Simulation summary

As measured, Bi1 Br1 S1 (Pnma) has an optical gap of 1.96 eV (optical absorption). Calculations on monoclinic Bi1 Br1 S1 (space group #11) with HSE06+D3 yield a calculated band gap of 2.26 eV. With HSE06 hybrid DFT, we obtain for rhombohedral Al3 As1 In2 P4 (space group #160) (same cell size and shape as In2Ga3P4As) a calculated band gap of 1.33 eV. With optB88-vdW, we obtain for tetragonal B1 Sb1 Si2 (space group #122) a density of states N(E) averaged over approximately EF ± 0.2 eV of 0.060 states/eV per atom. Calculations on tetragonal Ag1 Ga1 Ge2 Sr1 (space group #119) with r2SCAN meta-GGA yield a ρλ figure of merit for c-axis transport of 34.97 10⁻¹⁶ Ω m². With r2SCAN meta-GGA, we obtain for Sc2CH2 (space group P-3m1) (+1% biaxial strain in the (0001) plane) a calculated band gap of 0.00 eV. With HSE12+SOC, we obtain for Nb3WC2N2 (space group Pmm2) a density of states N(E) averaged over approximately EF ± 0.2 eV of 0.334 states/eV per atom. With HSE06 hybrid DFT, we obtain for tetragonal Hf1 S4 Sr2 (space group #139) (same cell size and shape as Ba2HfS4) a calculated band gap of 1.59 eV. Calculations on orthorhombic Al1 Cu1 Mo1 (space group #69) with DFT (PBEsol) yield a calculated band gap of 0.00 eV. Calculations on rhombohedral Ni3 Pt1 Sr2 (space group #166) (same cell size and shape as Sr2PtPd3) with SCAN+rVV10 yield a density of states N(E) averaged over approximately EF ± 0.2 eV of 0.971 states/eV per atom. With r2SCAN+D3(BJ), we obtain for monoclinic F4 O2 Rb2 W1 (space group #12) (same cell size and shape as K2WO2F4) a lowest zone-center optical phonon frequency (negative if imaginary) of 81.67 cm^-1, an orientationally averaged electronic relative permittivity εr,∞ of 2.711 and a n∞ (orientational average) of 1.646. Calculations on orthorhombic Ba1 Cu2 Hf1 Te4 (space group #23) with PET-OMAD-S (machine-learned potential) (remark: without LO-TO splitting) yield an ω_max(Γ) of 240 cm^-1. Calculations on orthorhombic Ga5 N4 Sb1 (space group #44) with PET-MAD-S 1.6 (machine-learned potential) (remark: without LO-TO splitting) yield an ω_max(Γ) of 657 cm^-1. Calculations on trigonal Cd2 O1 S1 (space group #156) (at p = 1.5 GPa) with r2SCAN+D3(BJ)+SOC yield a volume of 19.8 Å3/atom. With DFT (PBEsol), we obtain for orthorhombic Mo1 Nb2 Ta1 V2 (space group #65) a calculated band gap of 0.00 eV. Calculations on M-type LuTaO4 (space group C2/c) (-1% uniaxial strain along [001]) with optPBE-vdW yield a calculated band gap of 4.02 eV. Measurements on Zn2SiO4 (Imma) find a refractive index of 1.77 (beta (modified spinel), at 589 nm, greatest principal value). Calculations on Zn2SiO4-V (space group Imma) with r2SCAN+D3(BJ) yield an orientationally averaged electronic relative permittivity εr,∞ of 3.616 and a n∞ (orientational average) of 1.902.